Within PBEsol+DMFT, VNi6In in P4/mmm is found to have a largest lasting moment of a d shell in the paramagnet of 0.130 μB, a largest instantaneous moment of a d shell of 1.880 μB and a mass enhancement of the quasiparticles of 1.391.
A thin film exposing the (110) face of Pd4AuCu (approximately 12 Å thick, with Ag on the outermost Au sites) was studied in AM05, where its density of states within about 0.2 eV of the Fermi level equals 1.305 states/eV per atom.
A neutral vacant Te site (Va_Te) (site 1 of 3) in Sb2SeTe2 in P-1 (30-site supercell) was studied in rev-vdW-DF2, where its computed gap between filled and empty levels equals 0.180 eV.
Within DFT-r2SCAN, a (010)-oriented surface of Y2PdAuAl4 in Amm2 (8.7 Å slab) is found to have a density of states within about 0.2 eV of the Fermi level of 0.473 states/eV per atom.
Within SevenNet-0 (machine-learned potential), Ba3In2P4 in C2/m is found to have a bulk modulus of 33 GPa.
Within DFT-PBEsol, a thin film exposing the (010) face of V3WRu2 (roughly 13 Å in thickness, corresponding to a {110} face of the cubic parent) is found to have a computed band gap of 0.00 eV.
Within SevenNet-0 (machine-learned potential), Fe3Pd2Pt2Ni2 in Cm (remark: doubtful: it relaxed to a cell whose proportions differ from the given one's by over 8%) is found to have a shear modulus (Hill average) of 33.78 GPa, a Young's modulus (Hill average) of 95.18 GPa, a highest zone-centre vibration of the computed cell of 211.4 cm⁻¹, an energy of mixing from Fe3Pt4Ni2 and Fe3Pd4Ni2 in the C2/m structure of -14.89 meV/atom, a Poisson's ratio (Hill average) of 0.409 and a longitudinal speed of sound in a polycrystal of 4.205 km/s.
A neutral Ti-on-Fe antisite (site 2 of 3) in Ti4Fe3Pd in P4/mmm (32-atom cell, from the pure elements) was studied in DFT-r2SCAN (remark: doubtful), where its formation energy equals 0.70 eV.
Within DFT-PBEsol, a neutral vacant F site (Va_F) in Rb2OsO2F4 in C2/m (36-atom cell, chemical potentials of the pure elements) is found to have a formation energy of 4.05 eV.
Within DFT-r2SCAN, HfAuZn4 in P6/mmm is found to have a lattice constant a of 4.300 Å and a lattice constant c of 5.902 Å.
CaRu2O6 in P-31m was studied in HISS, where its computed gap between filled and empty levels equals 0.024 eV.
Within DFT-PBEsol, a Br-on-Te substitution (Br_Te) (6-fold site) in a sheet of VTe5 (substituted fraction x = 1/30) (remark: doubtful) is found to have a work function of 4.40 eV.